Calculated properties

formula & space group & system & functional & remark & result \\
\hline
ScInN2 & C2/m & - & LDA & doubtful: it includes the strain energy of another functional's geometry & heat of formation -1.16 eV atom⁻¹ \\
HfZrC$_{2}$ & R$\bar{3}$m & (10$\bar{1}$0) facet, 3.8 Å thick film & PET-OMat-S (machine-learned potential) & - & surface energy 2.67 J/m^2 \\
MgZn$_{5}$O$_{6}$ & Cm & point defect Mg$_{Zn}^{0}$ (site 5 of 5), 24-atom supercell, referenced to the pure elements & PBE & - & defect formation enthalpy ΔH$_{f}$ -2.48 eV \\
1T-PtSSe & - & freestanding sheet, 1 layer thick & PBE+D3(BJ) & - & cleaving energy 0.64 J/m^2 \\
silicon & - & (001) thin film, approximately 10 Å thick, with Pb on the outermost Si sites & r²SCAN & doubtful & near-Fermi-level density of states (DOS, window half-width ≈ 0.2 eV) 0.308 states/eV per atom \\
FeVTe$_{4}$ & P$\bar{6}$m2 & point defect v$_{Te}^{0}$ (next to 3 V), 24-atom supercell & rev-vdW-DF2 & - & avg. 1NN radial relaxation around the defect (+ outward, − inward) 0.477 Å; largest atomic shift in the host crystal 1.657 Å \\
PbSnSe2Te & R3m & Sb substituting for Te, 1 in 7 & rVV10 & - & near-Fermi-level density of states (DOS, window half-width ≈ 0.4 eV) 0.488 states/eV per atom \\
FePtNi$_{2}$ & Imma & - & EAM (force field) & - & bulk modulus B 189 GPa \\
Sc2Al & - & (10-10) film, about 13 Å thick, with Li for the outermost Sc & PBE & - & work function φ 3.89 eV \\
Ga$_{2}$AlAs$_{3}$ & P3m1 & (11$\bar{2}$0) facet, 6.1 Å thick film & HSE06@PBE & - & theoretical lowest direct band-gap energy E$_{dir}$ 1.275 eV \\
3R-CuRhO$_{2}$ & - & point defect Mn$_{Rh}$, 1/7 substitution & PBEsol & - & cell parameter a 3.050 Å; cell length c 17.04 Å; average bond length at the dopant site (6 nearest neighbors) 2.013 Å; atomic volume change ΔΩ/Ω$_{0}$ -0.819 % \\
Hf$_{2}$Ta$_{3}$ & C2/m & (001) facet, 8.7 Å thick film & LDA & - & mean nearest-neighbor separation 2.744 Å; slab thickness d between the centres of the outermost atoms 7.187 Å; minimum interatomic distance 2.637 Å \\
Nb$_{5}$C$_{2}$N$_{3}$ & P$\bar{6}$m2 & point defect Cl$_{C}$, 1/8 substitution & PBEsol & - & near-Fermi-level density of states (DOS, window half-width ≈ 0.4 eV) 0.341 states/eV per atom \\
Na2HPO4 & P21 & Cl substituting for O (site 4 of 4), 1 in 16 & PBEsol & - & theoretical widest gap in the density of states around E$_{F}$ 2.067 eV; theoretical energy of the lowest unoccupied state relative to the highest occupied state 0.584 eV \\
Ag$_{9}$In$_{2}$Sn & P$\bar{3}$m1 & - & MACE-MPA-0 (machine-learned potential) & - & heat of formation -0.03 eV atom⁻¹ \\
orthorhombic platinum silicide & Pnma & (100) facet, 11.3 Å thick film & PBE & - & surface energy 1.44 J/m^2 \\